r2SCAN-D4//ωB97X-D3(BJ) run on gas-phase protolysis Cu(iPr-amd) + HI → CuI + HiPr-amd, HiPr-amd: N,N'-diisopropylacetamidine, iPr-amd: N,N'-diisopropylacetamidinate (remark: the same calculation in ωB97M-V missed its lab check on transition metals' reaction enthalpies) finished: ΔHr(T = 298 K) = -101.6 kJ mol⁻¹
PBE0-D3(BJ)//ωB97X-D3(BJ) run on the gas-phase abstraction Al(CH3)2Cl + H → Al(CH3)2 + HCl finished: ΔHr(T = 298 K) = 80.1 kJ mol⁻¹
CCSD(T)//ωB97X-D3(BJ) run on the gas-phase reaction HF + cyclo[CH2SiH2CH2SiH2] → CH3SiH2CH2SiH2F, second reactant: a molecular model of a carbosilane ring of two Si; surface modeled: a low-k organosilicate (remark: not checked against measurements) finished: ΔHr(T = 298 K) = -215.5 kJ mol⁻¹
r2SCAN-D4//ωB97X-D3(BJ) run on vapor-phase conversion of Ru(CO)3 into RuH(CH3O)(CO)3 via CH3OH oxidative addition (remark: the same calculation in ωB97M-V missed its lab check on transition metals' reaction enthalpies) finished: ΔHr(T = 298 K) = -134.6 kJ mol⁻¹